Calculated properties

## CaNiBN (P4/nmm, #129), neutral missing N atom (VN)
r2SCAN results
total magnetic moment change ΔM upon vacancy formation: 0.00 Bohr magnetons

## Sn2Sb2Te5 (P-3m1)
the study of doping limits (r2SCAN+rVV10, against HSE06's band edges) results
E_C − E_F at the n-type doping limit: 0.50 eV
lowest Fermi level attainable by p-type doping, referenced to the VBM: -0.27 eV
lesser of the p-type doping limit above E_V and the n-type doping limit below E_C: -0.27 eV

## hexagonal barium cobaltate
r2SCAN results
modulus of rigidity (G): 34 GPa
elastic modulus (E): 93 GPa

## Ca2Al3Sn (R-3m, #166)
r2SCAN results
formation enthalpy: -0.40 eV atom⁻¹

## paraguanajuatite (dibismuth triselenide)
r2SCAN+D4 results
E_exfol: 15.6 meV/Å²
exfoliation energy excluding the vdW contribution: 4.49 meV/Å²

## Ga2GeBr8 (C2/m, #12)
rev-vdW-DF2 results
mass per unit volume: 3.98 g/cm3
energy above the convex hull of competing phases: 11 meV atom⁻¹

## La2InGe2 (P4/mbm, #127)
r2SCAN results
average volume per atom: 26.6 Å3/atom

## Li8TaNb7O24 (R3, #146), Zr on the Ta site (ZrTa)
the study of a defect (r2SCAN, against HSE06's band edges, with one trapped carrier's self-interaction removed) results
defect formation energy E_f (E_F at midgap, most favorable chemical potentials): 0.60 eV

## AgHgPO4 (Fdd2, #43), Cu on the Hg site (CuHg)
r2SCAN, against HSE06's band edges results
donor ionization energy ΔE_D from the conduction band edge: 1.59 eV
acceptor CTL w.r.t. VBM: 1.79 eV
distance of the deepest charge transition level from the closer band edge: 0.28 eV

## Mg5TeSe4 (I-4, #82)
r2SCAN results
formation enthalpy: -1.38 eV atom⁻¹

## Ag2WSe4 (I-42m, #121)
r2SCAN+rVV10 results
net spin moment: 0.00 Bohr magnetons per atom

## Aurivillius-phase SrBi2Ta2O9 (Cmc21)
r2SCAN results
mass per unit volume: 8.66 g/cm3
energy above the convex hull of competing phases: -19 meV atom⁻¹
atomization energy per atom: 5.99 eV atom⁻¹
lab value: density 8.785 g/cm³ (orthorhombic layered perovskite, theoretical density from lattice constants)

## Y2Cd (I4/mmm, #139)
r2SCAN+rVV10 results
bulk elastic modulus: 53 GPa

## V3W4Mo4 (C2/m, #12), (311)-oriented surface
r2SCAN results
surface formation energy: 3.22 J/m^2

## Li3Ba2NbN4 (C2/c, #15), (11-1)-oriented surface
r2SCAN+rVV10 results
remark: perhaps lowered by a distortion
surface formation energy: 0.93 J/m^2

## PX-phase lead(II) titanate
HSE06 results
computed direct band gap: 3.51 eV
computed E_gap with SO coupling: 3.46 eV